Computed values

rocksalt MgO with 2 Mg replaced by Be in a supercell of 16 formula units, one quasi-random cell, (001) film clamped to the lattice of VN, space group P1, pseudocubic axes a ≤ b, single domain at 0 K and fixed strain by DFT-PBEsol (remark: not checked against measurements; r2SCAN+rVV10 missed a lab check of how strain shifts anatase's soft mode; r2SCAN+rVV10 misses the rise in permittivity seen in real (Be,Mg)O films) => out-of-plane ΔP at 1 MV/cm (softer polarity) 1.08 μC/cm2, energy-storage density W at 1 MV/cm normal to the film in the softer sense 0.54 J/cm³
rutile TiO2 with 1 Zr for Ti in 8 formula units, (110) film clamped to the lattice of IrO2, space group Cm, the ideal rutile cell's axes a ≤ b, single domain at 0 K and fixed strain by DFT-PBEsol (remark: the same calculation in r2SCAN+rVV10 missed its lab check; for one orientation of the dopants; seems to include a switch that may be irreversible; the cell is polar, so this may be a frozen ferroelectric's response; its symmetry isn't settled; r2SCAN+rVV10 missed a lab check of how strain shifts anatase's soft mode; undoped rutile TiO2 comes out much too soft) => out-of-plane ΔP at 1 MV/cm (softer polarity) 21.18 μC/cm2, energy-storage density W at 1 MV/cm normal to the film in the softer sense 7.30 J/cm³
rocksalt MgO with 4 Mg replaced by Be in a supercell of 16 formula units, one quasi-random cell, (001) film at -1% biaxial strain, space group P1, pseudocubic axes a ≤ b, single domain at 0 K and fixed strain by DFT-PBEsol (remark: not checked against measurements; r2SCAN+rVV10 missed a lab check of how strain shifts anatase's soft mode; r2SCAN+rVV10 misses the rise in permittivity seen in real (Be,Mg)O films) => out-of-plane ΔP at 1 MV/cm (softer polarity) 0.93 μC/cm2, energy-storage density W at 1 MV/cm normal to the film in the softer sense 0.47 J/cm³
SrTiO3 crystallized in a perovskite lattice, epitaxial (001) film at -1% misfit strain, I4cm symmetry, apc ≤ bpc, single-domain state at 0 K, strain held fixed by r2SCAN+rVV10 with PBEsol's Born charges and ε∞ (remark: this method missed its lab check; functionals disagree on how polar it is; seems to include a switch that may be irreversible; the cell is polar, so this may be a frozen ferroelectric's response; r2SCAN+rVV10 missed a lab check of how strain shifts anatase's soft mode; omits the quantum motion that keeps real SrTiO3 non-polar) => out-of-plane ΔP at 1 MV/cm (softer polarity) 41.25 μC/cm2, energy-storage density W at 1 MV/cm normal to the film in the softer sense 3.48 J/cm³
rutile cell of 8 TiO2 formula units with 1 Ti replaced with Mg and 1 O atom removed, lowest-energy configuration found, (110) film coherently strained to IrO2, space group Cm, ideal rutile axes with a ≤ b, single domain at 0 K and constant strain by r2SCAN+rVV10 with PBEsol's Born charges and ε∞ (remark: this method missed its lab check; functionals disagree on whether it's polar; for one orientation of the dopants; the cell is polar, so this may be a frozen ferroelectric's response; r2SCAN+rVV10 missed a lab check of how strain shifts anatase's soft mode; undoped rutile TiO2 comes out much too soft) => out-of-plane ΔP at 1 MV/cm (softer polarity) 6.83 μC/cm2, energy-storage density W at 1 MV/cm normal to the film in the softer sense 3.42 J/cm³
rutile cell of 8 TiO2 formula units with 2 Ti replaced with Sc and 1 O atom removed, Imm2 configuration, lowest in energy of those found, (110) film with biaxial strain η = 0%, axes in the ideal rutile setting, b ≥ a, single domain at T = 0 K and constant strain by r2SCAN+rVV10 with PBEsol's Born charges and ε∞ (remark: this method missed its lab check; for one orientation of the dopants; r2SCAN+rVV10 missed a lab check of how strain shifts anatase's soft mode; undoped rutile TiO2 comes out much too soft) => out-of-plane ΔP at 1 MV/cm (softer polarity) 1.63 μC/cm2, energy-storage density W at 1 MV/cm normal to the film in the softer sense 0.82 J/cm³
anatase-phase TiO2 in which silicon replaces 1 of the titanium atoms in 8 formula units, (101) film at +2% biaxial strain, space group Cm, the ideal anatase cell's axes, single domain at 0 K and fixed strain by r2SCAN+rVV10 with PBEsol's Born charges and ε∞ (remark: this method missed its lab check; r2SCAN+rVV10 missed a lab check of how strain shifts anatase's soft mode) => out-of-plane ΔP at 1 MV/cm (softer polarity) 3.04 μC/cm2, energy-storage density W at 1 MV/cm normal to the film in the softer sense 1.51 J/cm³
perovskite SrTiO3 with 1 La for Sr and 1 Al for Ti in 4 formula units, lowest arrangement found, (001) film at +2% biaxial strain, space group P1, pseudocubic axes a ≤ b, single domain at 0 K and fixed strain by DFT-PBEsol (remark: the same calculation in r2SCAN+rVV10 missed its lab check; functionals disagree on how polar it is; for one orientation of the dopants; the cell is polar, so this may be a frozen ferroelectric's response; r2SCAN+rVV10 missed a lab check of how strain shifts anatase's soft mode; omits the quantum motion that keeps real SrTiO3 non-polar) => out-of-plane ΔP at 1 MV/cm (softer polarity) 4.87 μC/cm2, energy-storage density W at 1 MV/cm normal to the film in the softer sense 2.44 J/cm³
rutile cell of 16 TiO2 formula units with 2 Ti replaced with Al and 1 O atom removed, lowest arrangement found, (101) film strained 50% of the way to the lattice of SnO2, space group P1, the ideal rutile cell's axes, single domain at 0 K and fixed strain by r2SCAN+rVV10 with PBEsol's Born charges and ε∞ (remark: this method missed its lab check; the rutile cell can't hold a distortion that may lower it; for one orientation of the dopants; seems to include a switch that may be irreversible; the cell is polar, so this may be a frozen ferroelectric's response; r2SCAN+rVV10 missed a lab check of how strain shifts anatase's soft mode; undoped rutile TiO2 comes out much too soft) => out-of-plane ΔP at 1 MV/cm (softer polarity) 27.61 μC/cm2, energy-storage density W at 1 MV/cm normal to the film in the softer sense 6.10 J/cm³
rutile cell of 8 TiO2 formula units with 1 Ti replaced with Al and 1 H inserted interstitially, lowest-energy configuration found, (110) film epitaxially strained to MoO2, space group P1, ideal rutile axes with a ≤ b, single domain at 0 K and constant strain by DFT (LDA) (remark: the same calculation in r2SCAN+rVV10 missed its lab check; r2SCAN+rVV10 missed a lab check of how strain shifts anatase's soft mode; undoped rutile TiO2 comes out much too soft) => out-of-plane ΔP at 1 MV/cm (softer polarity) 4.38 μC/cm2, energy-storage density W at 1 MV/cm normal to the film in the softer sense 2.21 J/cm³
rutile TiO2 with 2 Al for Ti and 1 O vacancy in 8 formula units, lowest arrangement found, (101) film at +1% biaxial strain, space group P1, the ideal rutile cell's axes, single domain at 0 K and fixed strain by DFT-PBEsol (remark: the same calculation in r2SCAN+rVV10 missed its lab check; r2SCAN+rVV10 missed a lab check of how strain shifts anatase's soft mode; undoped rutile TiO2 comes out much too soft) => out-of-plane ΔP at 1 MV/cm (softer polarity) 6.16 μC/cm2, energy-storage density W at 1 MV/cm normal to the film in the softer sense 3.06 J/cm³
perovskite SrTiO3 with 1 La for Sr and 1 Al for Ti in 4 formula units, lowest arrangement found, (111) film clamped to the lattice of SrRuO3, space group P1, pseudocubic axes a ≤ b ≤ c, single domain at 0 K and fixed strain by DFT-PBEsol (remark: the same calculation in r2SCAN+rVV10 missed its lab check; functionals disagree on how polar it is; for one orientation of the dopants; seems to include a switch that may be irreversible; the cell is polar, so this may be a frozen ferroelectric's response; r2SCAN+rVV10 missed a lab check of how strain shifts anatase's soft mode; omits the quantum motion that keeps real SrTiO3 non-polar) => out-of-plane ΔP at 1 MV/cm (softer polarity) 15.95 μC/cm2, energy-storage density W at 1 MV/cm normal to the film in the softer sense 6.91 J/cm³
rutile TiO2 with 1 Hf for Ti in 8 formula units, (110) film clamped to the lattice of SnO2, space group P1, the ideal rutile cell's axes a ≤ b, single domain at 0 K and fixed strain by DFT-PBEsol (remark: the same calculation in r2SCAN+rVV10 missed its lab check; functionals give different space groups; for one orientation of the dopants; seems to include a switch that may be irreversible; the cell is polar, so this may be a frozen ferroelectric's response; r2SCAN+rVV10 missed a lab check of how strain shifts anatase's soft mode; undoped rutile TiO2 comes out much too soft) => out-of-plane ΔP at 1 MV/cm (softer polarity) 9.58 μC/cm2, energy-storage density W at 1 MV/cm normal to the film in the softer sense 2.80 J/cm³
rutile TiO2 with 1 Ti replaced by Hf in a supercell of 8 formula units, (110) film clamped to the lattice of RuO2, space group P1, the ideal rutile cell's axes a ≤ b, single domain at 0 K and fixed strain by DFT-PBEsol (remark: the same calculation in r2SCAN+rVV10 missed its lab check; functionals disagree on how polar it is; for one orientation of the dopants; seems to include a switch that may be irreversible; the cell is polar, so this may be a frozen ferroelectric's response; r2SCAN+rVV10 missed a lab check of how strain shifts anatase's soft mode; undoped rutile TiO2 comes out much too soft) => out-of-plane ΔP at 1 MV/cm (softer polarity) 34.58 μC/cm2, energy-storage density W at 1 MV/cm normal to the film in the softer sense 7.67 J/cm³
GdScO3 crystallized in a perovskite lattice, (001) film at +3% biaxial strain, space group Cc, pseudocubic axes a ≤ b, single domain at 0 K and fixed strain by r2SCAN+rVV10 with PBEsol's Born charges and ε∞ (remark: not checked against measurements; r2SCAN+rVV10 missed a lab check of how strain shifts anatase's soft mode) => out-of-plane ΔP at 1 MV/cm (softer polarity) 1.52 μC/cm2, energy-storage density W at 1 MV/cm normal to the film in the softer sense 0.79 J/cm³
perovskite SrTiO3 with 1 Ba for Sr in 4 formula units, (111) film clamped to the lattice of SrRuO3, space group Pm, pseudocubic axes a ≤ b ≤ c, single domain at 0 K and fixed strain by r2SCAN+rVV10 with PBEsol's Born charges and ε∞ (remark: this method missed its lab check; functionals disagree on how polar it is; for one orientation of the dopants; seems to include a switch that may be irreversible; the cell is polar, so this may be a frozen ferroelectric's response; r2SCAN+rVV10 missed a lab check of how strain shifts anatase's soft mode; omits the quantum motion that keeps real SrTiO3 non-polar) => out-of-plane ΔP at 1 MV/cm (softer polarity) 50.64 μC/cm2, energy-storage density W at 1 MV/cm normal to the film in the softer sense 3.48 J/cm³
KNbO3 crystallized in a perovskite lattice, epitaxial (001) film at 0% misfit strain, R3m symmetry, apc ≤ bpc, single-domain state at 0 K, strain held fixed by DFT-PBEsol (remark: the same calculation in r2SCAN+rVV10 missed its lab check; the cell is polar, so this may be a frozen ferroelectric's response; r2SCAN+rVV10 missed a lab check of how strain shifts anatase's soft mode) => out-of-plane ΔP at 1 MV/cm (softer polarity) 5.03 μC/cm2, energy-storage density W at 1 MV/cm normal to the film in the softer sense 2.76 J/cm³
rutile cell of 8 TiO2 formula units with 1 Ti replaced with Al and 1 H inserted interstitially, lowest-energy configuration found, (110) film epitaxially strained to SnO2, space group P1, ideal rutile axes with a ≤ b, single domain at 0 K and constant strain by r2SCAN+rVV10 with PBEsol's Born charges and ε∞ (remark: this method missed its lab check; the cell is polar, so this may be a frozen ferroelectric's response; r2SCAN+rVV10 missed a lab check of how strain shifts anatase's soft mode; undoped rutile TiO2 comes out much too soft) => out-of-plane ΔP at 1 MV/cm (softer polarity) 4.64 μC/cm2, energy-storage density W at 1 MV/cm normal to the film in the softer sense 2.29 J/cm³
Ruddlesden-Popper-type Sr5Ti4O13, (001) film at +0.5% biaxial strain, space group Cc, the ideal Ruddlesden-Popper cell's axes a ≤ b, single domain at 0 K and fixed strain by DFT-PBEsol (remark: the same calculation in r2SCAN+rVV10 missed its lab check; functionals disagree on whether it's polar; the cell is polar, so this may be a frozen ferroelectric's response; r2SCAN+rVV10 missed a lab check of how strain shifts anatase's soft mode) => out-of-plane ΔP at 1 MV/cm (softer polarity) 4.08 μC/cm2, energy-storage density W at 1 MV/cm normal to the film in the softer sense 2.04 J/cm³
rutile TiO2 with 1 Al for Ti and 1 F for O in 8 formula units, lowest arrangement found, (101) film clamped to the lattice of RuO2, space group P1, the ideal rutile cell's axes, single domain at 0 K and fixed strain by DFT (LDA) (remark: the same calculation in r2SCAN+rVV10 missed its lab check; for one orientation of the dopants; r2SCAN+rVV10 missed a lab check of how strain shifts anatase's soft mode; undoped rutile TiO2 comes out much too soft) => out-of-plane ΔP at 1 MV/cm (softer polarity) 8.23 μC/cm2, energy-storage density W at 1 MV/cm normal to the film in the softer sense 4.10 J/cm³
Ca-doped SrTiO3 perovskite (4 Ca replacing Sr per 8 f.u.), one quasi-random cell, (110) film at -2% biaxial strain, space group Pm, pseudocubic axes a ≤ b, single domain at 0 K and fixed strain by DFT-PBEsol (remark: the same calculation in r2SCAN+rVV10 missed its lab check; the perovskite cell's tilts and polarity may come from its cation order; for one orientation of the dopants; the cell is polar, so this may be a frozen ferroelectric's response; r2SCAN+rVV10 missed a lab check of how strain shifts anatase's soft mode; omits the quantum motion that keeps real SrTiO3 non-polar) => out-of-plane ΔP at 1 MV/cm (softer polarity) 12.61 μC/cm2, energy-storage density W at 1 MV/cm normal to the film in the softer sense 6.53 J/cm³
Ba-doped SrTiO3 perovskite (1 Ba replacing Sr per 4 f.u.), (001) film at -2% biaxial strain, space group Cmm2, pseudocubic axes a ≤ b, single domain at 0 K and fixed strain by r2SCAN+rVV10 with PBEsol's Born charges and ε∞ (remark: this method missed its lab check; for one orientation of the dopants; the cell is polar, so this may be a frozen ferroelectric's response; its symmetry isn't settled; r2SCAN+rVV10 missed a lab check of how strain shifts anatase's soft mode; omits the quantum motion that keeps real SrTiO3 non-polar) => out-of-plane ΔP at 1 MV/cm (softer polarity) 4.37 μC/cm2, energy-storage density W at 1 MV/cm normal to the film in the softer sense 2.20 J/cm³
rutile-type TiO2 with 1 Al on the Ti sublattice and 1 F on the O sublattice per 8-formula-unit cell, most stable candidate in the search, 0% biaxially strained (110) layer with Cm symmetry, rutile prototype axes with b ≥ a, monodomain at 0 K with no strain relaxation by r2SCAN+rVV10 with PBEsol's Born charges and ε∞ (remark: this method missed its lab check; the field probably drives it into or near another form; the cell is polar, so this may be a frozen ferroelectric's response; r2SCAN+rVV10 missed a lab check of how strain shifts anatase's soft mode; undoped rutile TiO2 comes out much too soft) => out-of-plane ΔP at 1 MV/cm (softer polarity) 16.52 μC/cm2, energy-storage density W at 1 MV/cm normal to the film in the softer sense 9.46 J/cm³
rutile TiO2 codoped with 1 Al_Ti and 1 Ta_Ti per 8 f.u., lowest-energy configuration found, (110) film epitaxially strained to SnO2, space group P1, ideal rutile axes with a ≤ b, single domain at 0 K and constant strain by DFT-PBEsol (remark: the same calculation in r2SCAN+rVV10 missed its lab check; functionals give different space groups; for one orientation of the dopants; the cell is polar, so this may be a frozen ferroelectric's response; r2SCAN+rVV10 missed a lab check of how strain shifts anatase's soft mode; undoped rutile TiO2 comes out much too soft) => out-of-plane ΔP at 1 MV/cm (softer polarity) 6.35 μC/cm2, energy-storage density W at 1 MV/cm normal to the film in the softer sense 2.88 J/cm³
Ba-doped SrTiO3 perovskite (4 Ba replacing Sr per 8 f.u.), one quasi-random cell, (001) film clamped to the lattice of SrMoO3, space group Cc, pseudocubic axes a ≤ b, single domain at 0 K and fixed strain by DFT-PBEsol (remark: the same calculation in r2SCAN+rVV10 missed its lab check; for one orientation of the dopants; seems to include a switch that may be irreversible; the cell is polar, so this may be a frozen ferroelectric's response; r2SCAN+rVV10 missed a lab check of how strain shifts anatase's soft mode; omits the quantum motion that keeps real SrTiO3 non-polar) => out-of-plane ΔP at 1 MV/cm (softer polarity) 34.18 μC/cm2, energy-storage density W at 1 MV/cm normal to the film in the softer sense 4.11 J/cm³
Ba-doped SrTiO3 perovskite (4 Ba replacing Sr per 8 f.u.), one quasi-random cell, (001) film at 0% biaxial strain, space group Cc, pseudocubic axes a ≤ b, single domain at 0 K and fixed strain by DFT-PBEsol (remark: the same calculation in r2SCAN+rVV10 missed its lab check; for one orientation of the dopants; seems to include a switch that may be irreversible; the cell is polar, so this may be a frozen ferroelectric's response; r2SCAN+rVV10 missed a lab check of how strain shifts anatase's soft mode; omits the quantum motion that keeps real SrTiO3 non-polar) => out-of-plane ΔP at 1 MV/cm (softer polarity) 43.01 μC/cm2, energy-storage density W at 1 MV/cm normal to the film in the softer sense 3.55 J/cm³
rutile cell of 16 TiO2 formula units with 2 Ti replaced with Al and 1 O atom removed, most stable of the arrangements considered, (101) epilayer, +2% equibiaxial strain, symmetry P1, directions of the ideal rutile lattice, one domain at 0 K, strain held constant by r2SCAN+rVV10 with PBEsol's Born charges and ε∞ (remark: this method missed its lab check; the rutile cell can't hold a distortion that may lower it; for one orientation of the dopants; seems to include a switch that may be irreversible; the cell is polar, so this may be a frozen ferroelectric's response; r2SCAN+rVV10 missed a lab check of how strain shifts anatase's soft mode; undoped rutile TiO2 comes out much too soft) => out-of-plane ΔP at 1 MV/cm (softer polarity) 27.10 μC/cm2, energy-storage density W at 1 MV/cm normal to the film in the softer sense 5.89 J/cm³
rutile TiO2, (111) film at -3% biaxial strain, space group Cm, the ideal rutile cell's axes a ≤ b, single domain at 0 K and fixed strain by DFT (LDA) (remark: the same calculation in r2SCAN+rVV10 missed its lab check; functionals disagree on how polar it is; seems to include a switch that may be irreversible; the cell is polar, so this may be a frozen ferroelectric's response; r2SCAN+rVV10 missed a lab check of how strain shifts anatase's soft mode; undoped rutile TiO2 comes out much too soft) => out-of-plane ΔP at 1 MV/cm (softer polarity) 32.23 μC/cm2, energy-storage density W at 1 MV/cm normal to the film in the softer sense 6.79 J/cm³
anatase-phase TiO2 in which zirconium replaces 1 of the titanium atoms in 8 formula units, (101) film at +2% biaxial strain, space group P1, the ideal anatase cell's axes, single domain at 0 K and fixed strain by DFT (LDA) (remark: the same calculation in r2SCAN+rVV10 missed its lab check; the cell is polar, so this may be a frozen ferroelectric's response; r2SCAN+rVV10 missed a lab check of how strain shifts anatase's soft mode) => out-of-plane ΔP at 1 MV/cm (softer polarity) 4.03 μC/cm2, energy-storage density W at 1 MV/cm normal to the film in the softer sense 2.02 J/cm³
rutile TiO2 with 2 Al for Ti and 1 O vacancy in 8 formula units, lowest arrangement found, (110) film clamped to the lattice of RuO2, space group Cm, the ideal rutile cell's axes a ≤ b, single domain at 0 K and fixed strain by DFT (LDA) (remark: the same calculation in r2SCAN+rVV10 missed its lab check; the cell is polar, so this may be a frozen ferroelectric's response; r2SCAN+rVV10 missed a lab check of how strain shifts anatase's soft mode; undoped rutile TiO2 comes out much too soft) => out-of-plane ΔP at 1 MV/cm (softer polarity) 3.01 μC/cm2, energy-storage density W at 1 MV/cm normal to the film in the softer sense 1.53 J/cm³
perovskite SrTiO3, (110) film clamped to the lattice of SrMoO3, space group Cc, pseudocubic axes a ≤ b, single domain at 0 K and fixed strain by DFT (LDA) (remark: the same calculation in r2SCAN+rVV10 missed its lab check; seems to include a switch that may be irreversible; the cell is polar, so this may be a frozen ferroelectric's response; r2SCAN+rVV10 missed a lab check of how strain shifts anatase's soft mode; omits the quantum motion that keeps real SrTiO3 non-polar) => out-of-plane ΔP at 1 MV/cm (softer polarity) 28.80 μC/cm2, energy-storage density W at 1 MV/cm normal to the film in the softer sense 7.30 J/cm³
rocksalt MgO with 1 Mg replaced by Be in a supercell of 16 formula units, (111) film clamped to the lattice of TiN, space group Cm, pseudocubic axes a ≤ b ≤ c, single domain at 0 K and fixed strain by DFT (LDA) (remark: not checked against measurements; r2SCAN+rVV10 missed a lab check of how strain shifts anatase's soft mode; r2SCAN+rVV10 misses the rise in permittivity seen in real (Be,Mg)O films) => out-of-plane ΔP at 1 MV/cm (softer polarity) 0.79 μC/cm2, energy-storage density W at 1 MV/cm normal to the film in the softer sense 0.40 J/cm³